Calculated properties

| compound | space group | method | result |
|---|---|---|---|
| Cs$_{2}$SBr$_{6}$ | Fm-3m | HSE | calculated least direct gap 2.46 eV; calculated band gap with spin-orbit coupling 2.08 eV |
| Cs2Li2ZrTe4 | C222 | r2SCAN+rVV10 shifted to the HSE06 gap | refractive index at 589 nm (along a) 2.50; refractive index at 589 nm (along b) 2.47; refractive index at 589 nm (along c) 2.46 |
| CaIr$_{2}$Ga$_{2}$ | I4/mmm | r²SCAN | plasma frequency 4.74 eV; rms Fermi velocity 7.25 ×10⁵ m/s; resistivity times mean free path 16.2 ×10⁻¹⁶ Ω m²; lowest plasma frequency 4.41 eV; highest plasma frequency 5.34 eV; resistivity times mean free path along best axis 12.6 ×10⁻¹⁶ Ω m² |
| Nb2Fe3Sn | P63/mmc | r²SCAN | sizes of spin moments (with spin-orbit coupling, Nb) 0.24 μB; sizes of spin moments (with spin-orbit coupling, Fe) 2.62 μB |
| Ag$_{3}$Au$_{3}$Ga$_{2}$ | Cmcm | r²SCAN | mean interband ε2 from 800 to 2500 nm 66 |
| La5HgTe4 | I4/m | r2SCAN+rVV10 | permittivity at 633 nm (ε1) -1.2; permittivity at 633 nm (ε2) 5.8 |
| SmNiB$_{4}$ | I4/mmm | r²SCAN | nearest neighbours (B–B) 1.71 Å; nearest neighbours (Ni–B) 2.09 Å; nearest neighbours (Sm–B) 2.79 Å |
| Sr$_{2}$BiPtO$_{6}$ | C2/m | r²SCAN | electrons per atom (filled shells, O 2p) 5.0; band centre from the valence band top (filled shells, O 2p) -2.69 eV |